Q: What does PBEsol on HSE06 geometries give for a Mg–P defect pair (Mg(Si)–P(Si)) in 4H-SiC (4H polytype, q = +1, S = 1, Si(k)–Si(k) sites, near-C1 symmetry)?
A: The total spin population on the C atoms is 1.77 electrons, the total spin population on the Mg atoms is 0.08 electrons, the total spin population on the P atoms is 0.00 electrons and the total spin population on the Si atoms is 0.14 electrons.